Simulation summary

[PBEsol on HSE06 geometries] alpha-Al2O3, Co substitutional on Al (Co_Al), charge -2, spin 1, about C3 symmetry, nucleus: Al with 6 O at 1.90 to 1.93 Å, 2.6 Å from the atom with the most spin: e²qQ/h of ²⁷Al = 0.97 MHz, Voronoi spin population of the atom = -0.003 electrons
[r2SCAN meta-GGA] hexagonal Ru (space group P63/mmc), Mo-C pair (Mo on Ru's site and interstitial C), 3.60 Å pair in a 96-site cell, 2 host atoms common to both first shells, C–Ru coordination number 6 (remark: not checked against measurements): E_b (positive if bound) = 0.043 eV
[HSE06 hybrid DFT] zinc-blende SiGe, Ag substitutional on Si (Ag_Si), an ordered alloy, charge -2, spin 1/2, about C1 symmetry, nucleus: Ge with 3 Si at 2.37 to 2.39 Å and 1 Ag at 2.49 Å, with the most spin (remark: the isotropic part lacks core polarization): isotropic ⁷³Ge hyperfine constant = -90.4 MHz, anisotropic ⁷³Ge hyperfine coupling constant b (A∥ = a + 2b) = -14.3 MHz
[r2SCAN ΔSCF on r2SCAN+rVV10 geometries] pristine (001) facet of m-HfO2, surface Hf atom (bonded to 4 O and 2 H; 0.9 Å below the adsorbate-free surface's top heavy atom) beside reacted SiH3(NiPr2) (split into C6H16NSi (on Hf and O) and H (on Hf)), surface coverage 0.95 nm⁻² (remark: its lab check passed, but had no case like this; the surface is metastable, as it has a lower form; its calibration, in a metal, may not carry over; other products may be lower; less sure for a transition metal in a compound): binding energy E_b of the hafnium 4f7/2 level with respect to the vacuum level of the surface without adsorbates (calibrated to one measured line) = 21.97 eV
[r2SCAN+rVV10//rev-vdW-DF2] solid Cr(C14H16)(CO)3 (C14H16 has SMILES C=C(C)CC1=C(C)Cc2ccccc21), molecular crystal, space group P21/c, 4 formula units per primitive cell (remark: the same calculation in rev-vdW-DF2 missed its lab check on differences between like compounds): electronic energy change on sublimation (no vibrational terms) = 137.7 kJ mol⁻¹, Δ_subH at 298 K (approximated by static Δ_subE − 2RT) = 132.7 kJ mol⁻¹
[r2SCAN meta-GGA] amorphous indium-gallium oxide (1:1 In:Ga), O atom (bonded to 3 Ga; 2.81 Å from the defect) at interstitial H (charge -1; as a hydroxyl; nearest metals In at 2.4 Å, Ga at 2.6 Å, In at 2.8 Å, Ga at 3.1 Å and Ga at 3.3 Å) (remark: not checked against measurements; a learned potential made the glass; metals trap two of the electrons, and in HSE06 such forms are almost never as stable as charge +1; without the cell's charged background, about 0.2 eV higher per unit of positive charge; with the core hole its sign may differ): O 1s binding energy shift in the initial-state approximation, relative to the O mean in the pristine film = -0.42 eV, ΔE_B(O 1s, initial state) with respect to the same site in the defect-free cell = 0.07 eV
[LAK on r2SCAN geometries] amorphous In-Ga-Zn oxide (In:Ga:Zn = 2:3:1), O atom (bonded to 1 In and 2 Ga; 3.82 Å from the defect) at an O vacancy (charge +2; the missing O was bonded to 1 In and 2 Ga; nearest metals In at 2.0 Å, Ga at 2.3 Å, Ga at 2.5 Å, Ga at 3.5 Å and Ga at 3.7 Å) (remark: such values missed their lab check; a learned potential made the glass; includes a lasting rearrangement of the glass): electric quadrupole coupling constant C_Q of the O-17 nucleus = 4.42 MHz
[binary-encounter-Bethe (BEB) theory on G0W0 levels//ωB97X-D3(BJ)] gaseous SiMe3(vinyl), name: vinyltrimethylsilane (remark: not checked against measurements): electron-impact ionization rate constant (Maxwellian EEDF, T_e = 2 eV) = 3.9e-16 m³/s, electron-impact ionization rate constant (Maxwellian EEDF, T_e = 3 eV) = 3.5e-15 m³/s, electron-impact ionization rate constant (Maxwellian EEDF, T_e = 5 eV) = 2.4e-14 m³/s, electron-impact ionization rate constant (Maxwellian EEDF, T_e = 10 eV) = 1.3e-13 m³/s
[HISS] zinc-blende GaP (space group F-43m), Ir on Ga's site, net spin 3 μB at charge -1 and 2 μB at charge -2 (remark: the spin is unsure; such barriers missed their lab check, and real ones can be far lower): Marcus activation energy for electron capture by the defect in charge state -1 = 0.04 eV
[HISS] O vacancy with added N near the amorphous Al2O3/amorphous InGaZnO4 interface, 2.0 Å deep in a-Al2O3, measured from interface 2 (remark: one site in one model; shallow levels aren't counted; the passivant doesn't stay bonded at the defect; includes a wider rearrangement of the stack; a more oxidized form may be more stable; a charge that is stable in HSE06 wasn't tried in r2SCAN; its depth differs with its charge): equilibrium charge state for E_F = E_VBM of a-InGaZnO4 = 5 e
[ωB97X-D3(BJ)] saddle point for the gas-phase TaCl5 + PH3 → Ta(PH2)Cl4 + HCl protonolysis reaction, on the singlet potential energy surface: H-Cl distance (forming bond) = 1.44 Å, MBO(H···Cl) for the bond being formed = 0.61
[HSE06 on r2SCAN geometries] amorphous gallium-zinc oxide (1:5 Ga:Zn), O atom (bonded to 4 Zn; 3.81 Å from the defect) at an O vacancy with one H 2.3 Å away (charge -1; as H on metal; the missing O was bonded to 1 Ga and 3 Zn; the metals nearest to the vacant site are Zn at 1.3 Å, Ga at 1.5 Å, Zn at 2.0 Å, Zn at 2.4 Å and Zn at 3.5 Å) (remark: such values missed their lab check; a learned potential made the glass; metals trap two of the electrons, and in HSE06 such forms are almost never as stable as charge +1): electric quadrupole coupling constant C_Q of the O-17 nucleus = -2.31 MHz
[r2SCAN+rVV10 with HSE06 band edges] rhombohedral Bi3SbTe6 (space group R-3m), C in an interstitial position (C_i), chemically ordered alloy, elemental reservoirs (Δμ_i = 0 for all species) (remark: a lower state may be missing; not checked against measurements): E_form (E_F at midgap) = 4.10 eV, q minimizing the formation energy E_f(q) at E_F = E_g/2 above the VBM = -2 e
[ωB97M-V/SMD//B3LYP-D4] INT2 structure on the aqueous-phase pathway for Si–Ge scission of Si(GeH3)(OH)2-GeH3 (a molecular model of SiGe) by the OH⁻ anion, 2 further explicit waters, etchant at 1 mol/L, associative path; at this point: with the bond broken and a new group on the center: intrinsic atomic orbital partial charge on the central silicon atom = 1.56 e, leaving Ge atom charge (IAO) = -0.38 e
[LAK with a full core hole on r2SCAN geometries] amorphous 2:2:1 indium-gallium-zinc oxide, mean spectrum of 8 random O atoms, defect-free quenched configuration #6, spectral broadening 1 eV, measured ZnO peak used as the energy calibration standard (remark: not checked against measurements; a learned potential made the glass): cross-section at the top of the only O K-edge NEXAFS peak = 0.91 Mb
[LAK on r2SCAN geometries] amorphous indium-gallium oxide (2:1 In:Ga), In atom (bonded to 5 O; to 6 O without the defect; 3.84 Å from the defect) at interstitial H (charge -1; as a hydroxyl; nearest metals In at 2.4 Å, In at 2.5 Å, In at 2.5 Å, In at 2.9 Å and Ga at 3.2 Å) (remark: such values missed their lab check, which had only other elements; a learned potential made the glass; it may ionize in a larger cell; metals trap two of the electrons, and in HSE06 such forms are almost never as stable as charge +1; includes a lasting rearrangement of the glass): nuclear quadrupole interaction constant C_Q(¹¹⁵In) = 144 MHz
[HSE06 hybrid DFT] oxygen vacancy close to the interface between SiO2 and the polar faces of 4H-SiC (model 3), depth 3.8 Å in a-SiO2 from interface 1, on Si-face 4H-SiC (0001), site with 2 Si bonds (remark: one site in one model; includes a wider rearrangement of the stack; its rebonding leaves an atom further out short of a bond; not converged with the cell's size; this method missed its lab check): +2/0 trap level above the valence band edge of 4H-SiC = 1.20 eV, depth of the +2/0 charge transition level below the conduction band edge of 4H-SiC = 1.94 eV, (+2/0) charge transition level above the VBM of amorphous SiO2 = 3.83 eV, trap level (+2/0) below E_C of a-SiO2 = 3.65 eV
[r2SCAN+rVV10] a 5-atom Rh cluster on bare monoclinic ZrO2(-111), lowest form found, unreacted with the surface (remark: this method missed its lab check): formation energy per atom relative to the bulk metal = 1.91 eV, cohesive energy per atom of the adsorbed cluster, including its bonding to the surface, vs. free atoms (positive = bound) = 3.88 eV, fragmentation energy into adsorbed clusters of 3 and 2 atoms = 2.16 eV
[ωB97M-V/C-PCM//B3LYP-D4] Si-H bond scission in Si(OSiH3)2(SiH3)-H by water, helped by H3PO4, in aqueous solution (cluster model of native silicon oxide), 3 extra explicit H2O, [etchant] = 1 M, associative pathway (remark: this method missed its lab check): Gibbs energy of activation at 25 °C taken as the largest increase from the reactants or any preceding minimum = 106.8 kJ mol⁻¹, log₁₀(k_TST/s⁻¹) per bond (25 °C, [etchant] = 1 M) = -5.9
[HSE06 hybrid DFT] interstitial H near the Si3N4/Si(111) interface, interface 1, 0.3 Å deep in Si, 1 bonded N neighbours when charged +1, 1 bonded Si when charged -1 (remark: one site in one model; one charge is only metastable; its depth differs with its charge; this method missed its lab check; includes rebonding): vertical trap level E_T − E_V(Si) for charge 0 → +1 = 0.51 eV, relaxation energy after the vertical transition from charge 0 to +1 = 1.14 eV, configuration-coordinate difference ΔQ between the +1 and 0 charge states = 8.7 amu^½ Å
[HSE06 hybrid DFT] Ga dangling bond (backed by three N) with the Ga replaced by Mg, near the interface of Si3N4 on the polar faces of GaN, in the GaN, 0.6 Å away from interface 1 with Si3N4, gallium face (0001) (remark: one site in one model; the defect moves or rebonds away from this site; this method missed its lab check): E(0/-2) − E_V, with E_V of GaN = 3.19 eV
[CCSD(T)//ωB97X-D3(BJ)] gas-phase dissociative ionization e⁻ + Mo(CO)(PMe3) → Mo(CO) + PMe3⁺ + 2 e⁻ (remark: not checked against measurements; some of this molecule's thresholds have a large triples correction): thermochemical onset at 0 K = 9.59 eV
[rev-vdW-DF2//r2SCAN+rVV10] amorphous SiO2 terminated by -OSi(CH₃)₃ at 2.1 nm⁻² and -OH at 2.1 nm⁻², etch step (*O)3Si(OH) + HF(g) + H2O(g) → (*O)3SiF + H2O(g) + H2O(g) (HF replacing OH, with H2O as the proton's relay), Si site, reactant r(Si-O) = 1.60, 1.61, 1.62, 1.65 Å, rupture of the 1.62 Å bond, A_cell = 1.45 nm² (remark: r2SCAN+rVV10 missed its lab check on barriers; one patch of a glass that a learned potential made; one site of one small amorphous model): activation energy from the adsorbed state = 0.82 eV, TS energy relative to isolated reactants = -0.30 eV, reverse barrier from the adsorbed products = 0.82 eV, maximum energy increase from any state to any later state along the reaction path, counting desorption = 1.10 eV
[r2SCAN meta-GGA] Nb4N3 (space group I4/mmm), dissolved Ga, rich limits set by the pure elements or spontaneous vacancies, ignoring other compounds (remark: not checked against measurements): equilibrium activation energy for diffusion by the interstitial mechanism, relative to its most stable site (Nb-rich limit) = 4.75 eV, equilibrium activation energy for diffusion by the interstitial mechanism, relative to its most stable site (N-rich limit) = 6.38 eV
[transition-state theory on r2SCAN+rVV10] GeSe2 in non-crystalline form, reaction Ge-Se + HBr → Ge-Br + H-Se of one molecule with one Ge-Se bond, attack at the Ge of one GeSe2 unit, 2.44 Å bond picked for low final-state energy, leaving Se shared by 2 Ge with a bridging angle of 94° (remark: not checked against measurements; a learned potential made the glass; leaves out any barrier to the bond's final parting; no tunnelling or back reaction): log10 of the pre-exponential factor in s⁻¹ at 25 °C, including the zero-point contribution = 13.2, common logarithm of the rate constant in s⁻¹ at T = 400 °C, given a molecule neighboring the bond = 10.1, reaction rate per bond at 400 °C in equilibrium with a gas reservoir at 1 bar (log10 of the value in s⁻¹) = 3.3, log10 of the pre-exponential factor in s⁻¹ at 400 °C, including the zero-point contribution = 12.8, common logarithm of the rate constant in s⁻¹ at T = 900 °C, given a molecule neighboring the bond = 11.2, reaction rate per bond at 900 °C in equilibrium with a gas reservoir at 1 bar (log10 of the value in s⁻¹) = 4.3
[rev-vdW-DF2 on r2SCAN+rVV10 geometries] GeO2 in non-crystalline form, reaction Ge-O + HBr → Ge-Br + H-O of one molecule with one Ge-O bond, single 1.75 Å bond picked for low TS energy, attacked Ge 4-fold coordinated by O, leaving O 2-fold coordinated by Ge, bond angle at that O 127° (remark: barely checked against measurements; a learned potential made the glass; probably about 0.2 eV too low, to judge by coupled cluster on molecules; the highest of 2 saddles): saddle-point energy (isolated molecule + pristine glass taken as zero) = -0.02 eV, energy barrier relative to the most stable pre-reaction complex at the bond = 0.46 eV
[HISS] Fe_Ga near the SiO2/GaN polar-face interfaces, in the GaN, 3.2 Å away from interface 1 with SiO2, gallium face (0001) (remark: one site in one model; shallow levels aren't counted): stable charge state at the VBM of GaN = 0.00 e, stable charge q at the GaN conduction-band edge Fermi level position = -1 e
[LAK on r2SCAN geometries] amorphous indium-zinc oxide (1:2 In:Zn), O atom (bonded to 2 In and 2 Zn; 3.65 Å from the defect) at interstitial H (charge -1; as H on metal; nearest metals Zn at 1.7 Å, Zn at 1.8 Å, In at 2.9 Å, Zn at 3.0 Å and Zn at 3.2 Å) (remark: such values missed their lab check; a learned potential made the glass; usually not the lowest form at this charge): electric quadrupole coupling constant C_Q of the O-17 nucleus = 1.61 MHz
[r2SCAN on r2SCAN+rVV10 geometries] M-phase (P21/c) ZrO2 (-111) film with 6 layers of metal ions and vacuum on both sides, 2×1 supercell, non-passivated, 2 Al_Zr and 1 V_O in each 89 Å² cell, dopants placed in the outermost cation layer (remark: not checked against measurements): Al incorporation energy with corundum as the source and monoclinic ZrO2 as the sink = 0.697 eV per Al, doping-induced change in the vacuum level difference (dopant-side surface minus opposite surface) = -0.39 eV
[ωB97M-V/C-PCM//B3LYP-D4] H3PO4 attack on a Ge(OH)3-OGe(OH)3 cluster representing GeO2 with Ge–O bond rupture in aqueous medium, 4 extra explicit H2O, [etchant] = 1 M, associative pathway (remark: this method missed its lab check): Gibbs free energy of the product complex relative to the separated reactants at 25 °C = 19.4 kJ mol⁻¹
[r2SCAN meta-GGA] bixbyite Sc2O3, Al–F complex (Al_Sc–F_O), charge +1, on the Sc site with 6 O at 2.12 Å, atom: Sc with 5 O at 2.03 to 2.16 Å and 1 F at 2.27 Å, 2.3 Å from the defect: Sc Bader charge q (ground state) = 2.08 e, defect-induced change in the Bader charge on scandium = 0.01 e
[LAK with a full core hole on r2SCAN geometries] amorphous 2:1:3 indium-gallium-zinc oxide, O atom (neighbours Ga at 1.84 Å (which has 4 O), Zn at 1.90 Å (4 O), Ga at 1.97 Å (5 O)), defect-free quenched configuration #5, spectral broadening 1 eV, measured ZnO peak used as the energy calibration standard (remark: such values missed their lab check; a learned potential made the glass): O K-edge XANES onset energy at σ = 0.25 Mb = 532.31 eV, E_centroid (O K-edge XAS, 528–548 eV) = 538.90 eV, O K-edge XAS peak position (1st of 3 peaks) = 535.2 eV, energy of the 2nd of 3 peaks in the O K-edge XANES = 539.7 eV, energy of the 3rd of 3 absorption maxima at the oxygen K edge = 546.1 eV